Computed values

Calculations on the aqueous reaction HCl + AlCl2(PH2)(H2O) → PH3 + AlCl3(H2O) (undissociated molecules at 1 mol/L in pure water, no explicit solvent) with ωB97M-V/SMD//B3LYP-D4 (remark: checked against only a few measurements) yield a Gibbs energy of reaction at 25 °C of -116.4 kJ/mol and an electronic energy of reaction of -116.7 kJ/mol.

With ωB97M-V//ωB97X-D3(BJ), we obtain for the gas-phase dissociation MgCp(NHtBu)⁻ → Mg(NHtBu) + Cp⁻ (remark: not checked against measurements; the ion is at best metastable) a dissociation energy at 0 K of 1.74 eV.

With LDA, we obtain for a superlattice of alternating (001) layers of perovskite SrTiO₃ and CaTiO₃ (alternating 3 and 1 cation layers, stress-free, SG Pmc2₁ (No. 26), pseudocubic a ≤ b) (remark: the same calculation in r2SCAN+rVV10 missed its lab check; the cell is polar, so this may be a frozen ferroelectric's response; omits the quantum motion that keeps real SrTiO3 non-polar) a soft-mode frequency along a of 91 cm-1, a soft-mode frequency along b of 91 cm-1, a soft-mode frequency along c of 91 cm-1, a soft-mode share of the ionic permittivity along a of 0.13, a soft-mode share of the ionic permittivity along b of 0.13 and a soft-mode share of the ionic permittivity along c of 0.58.

Calculations on the dissociation of adsorbed Ir(CH₂CHCH₂)(CO)₃ into adsorbed Ir(CH₂CCH₂)(CO)₃ and H on CO-precovered Ir(211) (7.7 CO per nm²) (supercell area of 1.82 nm²) with optB88-vdW//rev-vdW-DF2 (remark: the same calculation in rev-vdW-DF2 missed its lab check on clean surfaces' barriers; an adsorbed state may be short-lived; it may split as it lands) yield an activation barrier from the adsorbed reactant of 0.01 eV.

With r²SCAN, we obtain for an extra F atom in amorphous Ru72B28 (in one cell, at the most stable site, with nearby atoms Ru 2.16, Ru 2.23, Ru 2.31, Ru 2.37, Ru 2.58 Å away, without zero-point energy) (remark: not checked against measurements; a most stable site has a host atom moved to another place, and a lower one may have been missed; a learned potential made the glass) a solution energy at the most stable site (per atom, from F2 gas) of -0.36 eV.

Calculations on gaseous MnCp(CO)2(NH3) (name: amminedicarbonyl(cyclopentadienyl)manganese) with G0W0@ωB97X-D3(BJ)//ωB97X-D3(BJ) (remark: not checked against measurements) yield a binding energy of occupied level 7 (counted from the highest, with levels of like energy grouped) of 13.0 eV, a binding energy of occupied level 8 (counted from the highest, with levels of like energy grouped) of 13.2 eV, a binding energy of occupied level 9 (counted from the highest, with levels of like energy grouped) of 13.8 eV, a binding energy of occupied level 10 (counted from the highest, with levels of like energy grouped) of 13.8 eV, a binding energy of occupied level 11 (counted from the highest, with levels of like energy grouped) of 14.4 eV and a binding energy of occupied level 12 (counted from the highest, with levels of like energy grouped) of 14.6 eV.

Calculations on the Ag_{Mo} defect in molybdenum monophosphide [P6̄m2, hexagonal] with RPBE on r²SCAN geometries (remark: not checked against measurements) yield a solution energy (against bulk Ag and bulk Mo) of 3.20 eV.

Calculations on a C atom (bonded to 2 H, O and C) of intact adsorbed EtOH on uncovered (111) face of In₂O₃ in its bixbyite form (areal coverage of 0.56 per square nanometer) with r²SCAN ΔSCF on r²SCAN+rVV10 geometries (remark: not checked against measurements) yield a core-level C 1s binding-energy shift (relative to C bonded to 2 H, O and C in gaseous EtOH) of -0.24 eV, an initial-state part of the C 1s shift (relative to C bonded to 2 H, O and C in gaseous EtOH) of 1.05 eV and a final-state (screening) part of the C 1s shift (relative to C bonded to 2 H, O and C in gaseous EtOH) of -1.29 eV.

With r²SCAN+rVV10, we obtain for a C atom (in C8H13Pt; bonded to 3 C and Pt) of the adsorbed product of the step Pt(MeCp)Me3 → Pt(MeCp)Me2* + Me* on bare Cu(111) (coverage 1.14 per nm²) (remark: the product may have lower forms) a shortest bond length C-C of 1.42 Å, a longest bond length C-C of 1.49 Å, a bond length C-Pt of 2.40 Å and a height above the adsorbate-free surface's top heavy atom of 3.9 Å.

Calculations on V migration by the interstitial mechanism in zinc-blende GaAs [F-43m] (path: the lowest for long-range travel, charge +2) with HSE yield a migration barrier of 1.46 eV.

With RPBE//rev-vdW-DF2, we obtain for the reaction CF* → C* + F* on Ru(0001) precovered with 3.9 C per nm² (1.02 nm² cell) (remark: the layer rearranges into a higher form than its reference, and a lower one may exist; the search may have missed a lower arrangement of the layer) an activation barrier from the adsorbed reactant of 1.48 eV, a reverse activation barrier from the separately adsorbed products of 0.96 eV and an energy of the transition state less that on the clean surface, both relative to the gas of 0.91 eV.

Calculations on Mo replacing Si at the 90° Lomer dislocation in elemental silicon [Fd3̄m, cubic] (Burgers vector 1/2⟨110⟩, line along ⟨110⟩, glide plane (001), core structure: 5/7 ring, one defect per 15.4 Å of line) with r²SCAN (remark: the crystal between the cell's cores is strongly sheared) yield a distance from Mo to its nearest atom (at the core, charge 0) of 2.46 Å, a Löwdin charge of Mo (at the core, charge 0) of 0.35 e, a Hirshfeld moment of Mo (at the core, charge 0) of 1.42 μB, a distance of its best site from the core's centre (charge 0) of 6.1 Å and an excess Voronoi volume of its best site in the clean core (charge 0) of -0.7 %.

With rev-vdW-DF2, we obtain for AlCl3 adsorbed on Al/Ir-terminated IrAl(110) precovered with 2.9 PF3 per nm² (1.02 nm² cell) (remark: this method missed its lab check on clean surfaces) an adsorption energy (negative if bound) of -2.06 eV and a change in adsorption energy from the clean surface (positive if weaker) of 0.02 eV.

With r²SCAN+rVV10, we obtain for a C atom (bonded to 3 H and N; one of 2 alike) of intact adsorbed SiMe3(NMe2) on fluorinated monoclinic HfO₂(001) surface with 7.6 bridging F atoms per nm² (areal coverage of 0.95 per square nanometer) (remark: one of several forms of this termination; the surface is metastable, as it has a lower form) a shortest bond length C-H of 1.09 Å, a longest bond length C-H of 1.10 Å, a bond length C-N of 1.49 Å and a height above the adsorbate-free surface's top heavy atom of 1.9 Å.

Calculations on Al(CH₃)₃* → Al(CH₃)₂* + CH₃* on the (110) face of RhAl, Al/Rh-terminated, with 3.0 CH₂CHCH₂ nm⁻² preadsorbed (supercell area of 1.01 nm²) with rev-vdW-DF2 (remark: the barrier may be too high, as the path starts above the reactants' lowest state; the saddle has no imaginary mode on a rigid slab; the layer rearranges into a higher form than its reference, and a lower one may exist) yield a Al-C distance in the transition state (breaking bond) of 3.26 Å, a net Bader charge on the adsorbate in the transition state of -0.08 e and a zero-point correction to the forward barrier of -0.07 eV.

With HSE, we obtain for the La_{Hf} defect in ordered Hf₀.₅Zr₀.₅O₂ [Pc, monoclinic] (N↑ − N↓ equivalent to 1 μB at q = 0 and 0 μB at q = -1) (remark: the same atoms are lower as another defect) a mass-weighted displacement ΔQ between the charge states (0/-1) of 3.19 amu^½ Å and a largest displacement of an atom between the charge states (0/-1) of 0.23 Å.

Calculations on an O atom (bonded to 2 Ga and 1 Zn at 1.81 to 2.01 Å) in amorphous Ga-Zn mixed oxide with a molar Ga-to-Zn ratio of 2:1 (pristine, quenched model 4) with HSE06 on r²SCAN geometries (remark: such values missed their lab check; a learned potential made the glass) yield a quadrupole coupling C_Q of ¹⁷O of 5.42 MHz.

Calculations on the reaction O-H* + O-Zr(NEt2)3* → (O)2Zr(NEt2)2* + HNEt2 (later ligand exchange; following O-H* + Zr(NEt2)4 → O-Zr(NEt2)3* + HNEt2; the grafted Zr is bonded to one O of the surface) on amorphous SiO₂ with 4.1 × 10¹⁴ OH groups/cm² (cell area 1.45 nm²) with r²SCAN+rVV10 (remark: may be largely strain; one patch of a glass that a learned potential made) yield a zero-point correction to the reaction energy (to the separated products) of 0.00 eV.

With HSE, we obtain for the Sn_{Hf} defect in hafnon (hafnium(IV) silicate) (N↑ − N↓ equivalent to 1 μB at q = -1 and 0 μB at q = -2) (remark: one charge is never the lowest (negative U); such energies were too low in their lab check) a vertical emission energy if radiative (electron capture at charge -1) of 0.89 eV, a vertical photoionization energy (electron release from charge -2) of 3.47 eV, a vertical emission energy if radiative (hole capture at charge -2) of 3.77 eV and a vertical photoionization energy (hole release from charge -1) of 6.35 eV.

Calculations on interstitial C in diamond-cubic Ge [Fd-3m] (at the measured lattice, charge +1, spin 1/2, about C2v symmetry, nucleus: Ge with 4 Ge at 2.44 to 2.45 Å, 7.31 Å from the atom with the most spin, mean of 4 alike) with PBEsol on HSE06 geometries yield a net spin on the atom (in its Voronoi cell) of 0.006 electrons.

Calculations on the ligand transfer F* + Hacac → acac* + HF, which hands acac to the added Ga atom (originally bonded to 6 F) on GaF₃(011̄2) with an extra GaF₃ formula unit (2.01 nm² supercell) with rev-vdW-DF2//r²SCAN+rVV10 (remark: r2SCAN+rVV10 missed its lab check on barriers; a bond has opened before the start, over an unknown barrier; a higher saddle may lie on the way; the barrier may be largely the molecule's release from another site) yield an activation barrier (from the adsorbed state) of 1.32 eV, a transition-state energy (relative to the separated reactants) of -0.56 eV and a reverse barrier (from the adsorbed products) of 0.21 eV.

With HSE06-D3(BJ)//r²SCAN+rVV10, we obtain for the etch step *AlCl + HCl(g) → *AlCl-Cl + H (on 1 Cl) (HCl splitting its H-Cl bond; once the site has reacted with 1 HCl) on bare amorphous Al2O3 (at a site with one Al that starts bonded to O at 1.71, O at 1.79, O at 1.82 and Cl at 2.11 Å, 1.11 nm² cell) (remark: not checked against measurements; a lower path may exist; one patch of a glass that a learned potential made; other bonds change too; the product isn't quite the equation's) a reverse barrier of 0.76 eV.

With r²SCAN on PBEsol geometries, we obtain for randomly placed Zn atoms on Mo sites in Mo [Im-3m] (3.0 per 100 lattice sites) a rough share of the projected density of states at the Fermi level (on Mo) of 99 % and a rough share of the projected density of states at the Fermi level (on Zn) of 1 %.

With HISS + transition-state theory with r²SCAN prefactors, we obtain for V_O defect in amorphous In-Ga-Zn oxide, In/Ga/Zn = 3/1/2 (structure 2, 168 atoms per cell) (remark: a learned potential made the glass; not checked against measurements) a log10 of the defect's diffusivity in cm²/s (at 100 °C, Fermi level at the conduction band minimum, with trapping at charge 0) of -18.7.

Calculations on thermal ALD of ScSi on Sc/Si-terminated ScSi(010) (axes c < a < b) from Sc(Me-amd)3, then SiHCl3, then H2 (doses: 10 Pa for 2 s then 100 Pa for 10 s then 100 Pa for 10 s, with 5 s purges, Me-amd: N,N'-dimethylacetamidinate) with a mean-field microkinetic model on rev-vdW-DF2 (worse than guessing on published processes) (remark: this model missed its lab check; the model has no silicide that is richer in Si; the model has no sink for the precursor's carbon, so any that stays limits growth; some by-products' volatility is assumed; saturation is unsure, as dense layers rebuild the surface; no growth of ScSi, with solid SiC favoured; that may be false, as this functional puts deposition too far uphill) yield a net Sc growth per cycle (100 °C) of 0.00 atoms/nm² and a net Sc growth per cycle (200 °C) of 0.00 atoms/nm².

Calculations on H elimination from adsorbed SiH₃CH₃ to adsorbed SiH₂CH₃ on Si-terminated PtSi(011) (lattice axes b < a < c) carrying 7.6 F/nm² (supercell area of 1.58 nm²) with rev-vdW-DF2 (remark: not checked against measurements; the surface itself rearranges; the layer rearranges into a lower form than its reference; it may split as it lands; an adsorbed state may be short-lived; the layer has a lower arrangement that the search missed; may include a further rebuilding of the surface) yield a reaction energy (each species adsorbed separately) of -0.06 eV.

Calculations on aqueous [Cr(C2H6NO)(H2O)4]²⁺ (octahedral, quartet, ligand bound by 1 alcohol O and 1 amine N; ligand, in any protonation state: ethanolamine) with ωB97M-V/SMD//B3LYP-D4 with no outer waters yield a Wiberg bond order from Cr to the ligand's alcohol O of 0.70, a Wiberg bond order from Cr to the ligand's amine N of 0.42, a lowest Wiberg bond order from Cr to water of 0.25 and a highest Wiberg bond order from Cr to water of 0.32.

Calculations on tungsten monocarbide [P6̄m2, hexagonal] (WC prototype, tensile loading in the [21̄1̄0] direction at fixed hydrostatic pressure P = 8 GPa, other stresses relaxed, stress and strain referenced to equilibrium at P) with r²SCAN yield a transverse strain (along [0001], at 1% tensile strain) of -0.1 %, a transverse strain (along [0001], at 2.5% tensile strain) of -0.3 %, a transverse strain (along [0001], at 5% tensile strain) of -0.6 %, a transverse strain (along [0001], at 7.5% tensile strain) of -0.9 %, a transverse strain (along [0001], at 10% tensile strain) of -1.2 % and a transverse strain (along [0001], at 12.5% tensile strain) of -1.5 %.

Calculations on layered hexagonal (held flat) AlN with Mg on 12.5% of the cation sites and Hf on 12.5% of the cation sites, with the dopants filling adjacent basal planes in turn (fully relaxed Al₃₆Mg₆Hf₆N₄₈ supercell) with LDA (remark: not checked against measurements) yield a lattice constant a of 3.393 Å and a lattice constant c of 4.155 Å.

Calculations on gaseous Bi(OMe) (name: methoxobismuth) with binary-encounter-Bethe (BEB) theory on G0W0 levels//ωB97X-D3(BJ) (remark: not checked against measurements) yield a total electron-impact ionization cross section at 8 eV of 0.0164 Å², a total electron-impact ionization cross section at 10 eV of 0.634 Å², a total electron-impact ionization cross section at 12 eV of 1.53 Å², a total electron-impact ionization cross section at 15 eV of 2.81 Å², a total electron-impact ionization cross section at 20 eV of 5.00 Å² and a total electron-impact ionization cross section at 30 eV of 7.83 Å².

Calculations on hafnium in place of an ruthenium atom in amorphous Ru₅₀Zr₅₀ (averaged over sites) with RPBE on r²SCAN geometries (remark: not checked against measurements; a learned potential made the glass; only 2 sites gave a value; sites were chosen for an easy hop of the host's atom) yield a barrier to hop into a neighbouring Ru vacancy of 0.92 eV.

With r²SCAN with a full core hole, we obtain for an O atom (of a hydroxyl; neighbours Ga at 1.94 Å (which has 5 O), In at 2.29 Å (6 O), In at 2.62 Å (6 O); H at 0.972 Å; 0.97 Å from the defect) at interstitial H (charge +1; as a hydroxyl; nearest metals Ga at 2.5 Å, In at 2.7 Å, Ga at 2.9 Å, In at 3.1 Å and Zn at 3.1 Å) in a-InGaZnO₄ cooled at a rate of 3 × 10¹² K/s (broadening of 1 eV, energy axis shifted so the ZnO peak matches experiment) (remark: such values missed their lab check; a learned potential made the glass) an onset of the O K-edge absorption (where the cross-section reaches 0.25 Mb) of 533.68 eV, a centroid of the O K-edge absorption (over 528 to 548 eV) of 538.94 eV, a peak energy of the O K-edge absorption (1st of 2 peaks) of 535.5 eV and a peak energy of the O K-edge absorption (2nd of 2 peaks) of 539.0 eV.